Computed values

formula; space group; case; theory; remark; result
CrMnV4; P4/mmm, #123; -; HISS; -; density of states within about 0.4 eV of the Fermi energy 0.610 states/eV per atom
PdV2; P4/nmm, #129; neutral palladium-on-vanadium antisite (Pd_V) (next to 4 Pd and 4 V), 24-atom simulation cell; HSE06 hybrid DFT; -; density of states within about 0.4 eV of the Fermi energy 0.621 states/eV per atom
TiPt7; C2/m; Nb substituting for Ti, 1 in 4; SOGGA11; -; density of states within about 0.4 eV of the Fermi energy 0.830 states/eV per atom
BiSc3Se6; P21/m, #11; -; r2SCAN meta-GGA; -; mean interatomic distance between selenium and its 3 nearest neighbouring atoms 2.750 Å
Pt2AuSn4; R-3m; (10-11) surface, 11.3 Å film; HSE06 hybrid DFT; -; calculated energy band gap 0.00 eV
(111)-oriented Hf6NZr2 surface; Fm-3m, #225; 20.6 Å thick layer; r2SCAN meta-GGA; -; "mean NN distance 2.428 Å; film thickness measured between the outermost atomic centers 18.05 Å; smallest interatomic separation 2.189 Å"
(010)-oriented CuGa2Pd3 surface; Ibam, #72; 13.1 Å thick layer; HSE12s; doubtful; E_vac − EF 4.68 eV
S7Y5; C2/m, #12; bromine at the sulfur position (BrS) (site 2 of 4), on 1 of 21 sublattice sites; MACE-MPA-0 (machine-learned potential); -; energy of substitution 0.99 eV
Sn3GeO8; Pmmm; -; SCAN; -; "calculated max. energy gap near EF 1.376 eV; calculated HOMO-LUMO gap 1.376 eV"
eta2-AlCu; C2/m, #12; mercury at the aluminum position (HgAl) (next to 5 Al and 6 Cu), on 1 of 15 sublattice sites; r2SCAN meta-GGA; -; energy of substitution 0.91 eV
Ba3NaO9Ru2; P63/mmc, #194; manganese at the ruthenium position (MnRu), on 1 of 4 sublattice sites; GGA-PBEsol; not the ground state; energy of substitution -2.07 eV
S7Sc5; C2/m, #12; oxygen at the sulfur position (OS) (site 4 of 4), on 1 of 21 sublattice sites; r2SCAN meta-GGA; -; density of states within about 0.4 eV of the Fermi energy 0.237 states/eV per atom
GeO; Imm2, #44; two-dimensional structure, 2 monolayers; r2SCAN+rVV10; -; ionization potential 5.98 eV
AlNOZn; Pca21, #29; carbon at the nitrogen position (CN), on 1 of 8 sublattice sites; DFT-LDA; doubtful: it includes the strain energy of another functional's geometry; energy of substitution 5.43 eV
AlCu5Ni2Pt2; C2, #5; -; GGA-PBEsol; -; K0 198 GPa
CN2O3Ti12; Cmm2, #35; -; MACE-MPA-0 (machine-learned potential); doubtful: the cell is unstable against strain in DFT; K0 191 GPa